Q: What does r²SCAN give for Sr3Ag2Au4 (C2/m)?
A: The hyperbolic spectral bandwidth Δ(ħω) is 0.00 eV and the average interband dielectric loss factor ε″ over the 800–2500 nm band is 17.

Task: estimate the r²SCAN result for Ca2Au2Sn (Immm).
Answer: plasma frequency 3.94 eV, root-mean-square Fermi velocity 7.37 ×10⁵ m/s, ρλ 25.4 ×10⁻¹⁶ Ω m², smallest intraband plasma frequency 2.09 eV, largest principal plasma frequency 4.96 eV and product of resistivity and electron mean free path along the most favourable axis 18.0 ×10⁻¹⁶ Ω m²

Task: estimate the r²SCAN result for Ti2Mn2Ir2GaAl (C222).
Answer: mean Ti Bader volume 9.6 Å³, mean Mn Bader volume 12.7 Å³, mean Ir Bader volume 25.2 Å³, mean Ga Bader volume 13.5 Å³ and mean Al Bader volume 6.9 Å³

Q: What does r²SCAN give for Ca3MgGa (Pm-3m)?
A: The absorption cross section per unit volume of a small sphere in water from 400 to 700 nm is 34 μm²/μm³ and the absorption cross section per unit volume of a small sphere in water from 700 to 1350 nm is 5.9 μm²/μm³.

Q: What does r²SCAN give for Ti2IrCu (Fm-3m)?
A: The spectral position of the reflectivity minimum is 620 nm and the reflectance at the dip minimum is 37 %.

Q: What does r2SCAN+rVV10 shifted to the HSE06 gap give for K2TaI2Br4 (P-1)?
A: The refractive index for 589 nm light polarised at an angle of 43° to the a-axis is 1.98, the real part of the refractive index at 589 nm with the electric field 56° off the b axis is 2.04 and the refractive index (589 nm, 6° from c) is 2.14.

Q: What does r²SCAN give for NbMnB (P-62m)?
A: The L* value is 80, the a* value is 5, the yellowness (b*) is -1 and the chroma in the CIE L*a*b* colour space is 6.

Q: What does r²SCAN give for CoNi2Rh (I4/mmm)?
A: The m(Co) is 2.14 Bohr magnetons, the m(Ni) is 0.89 Bohr magnetons and the m(Rh) is 0.96 Bohr magnetons.